optB88-vdW gives CsSnI₂Cl in P4/mmm a transverse speed of sound in a polycrystal of 1.470 km/s and an elastic Debye temperature of 137.8 K.
DFT (PBEsol) gives the (100) surface of NiFe in Pmmn (3.8 Å film) a work function of 4.35 eV.
HSE06 hybrid DFT predicts that an ultrathin sheet of AsP has a computed widest gap near the Fermi level of 1.227 eV and a computed gap between filled and empty levels of 1.227 eV.
DFT (PBEsol) predicts that Al substituting for Cd in CdHgSeTe in R3m (1 in 7) has a substitution energy of -0.15 eV.
DFT (PBEsol) gives a (100) thin film of Pt₂GeSi (t_film ≈ 7 Å, surface ∥ parent {110}_tet, Ta replacing the outermost Ge) a work function of 4.69 eV.
DFT (PBEsol) gives Mg₃NiF₈ in P2/m a largest spin moment on one atom of 1.685 μB.
DFT (PBE) predicts that Te substituting for P (next to 3 Al and 1 Ga) in GaAlP2 in R3m (under +4.5% of biaxial strain in the (0001) plane ({111} on the underlying cubic axes), 1 in 14) (remark: doubtful: it includes the strain energy of another functional's geometry) has a substitution energy of 1.21 eV.
r2SCAN meta-GGA predicts that the (110) surface plane of CoCuAl in F4̄3m (film thickness 3.9 Å) (remark: doubtful: it includes the strain energy of another functional's geometry) has a surface energy of 1.23 J/m².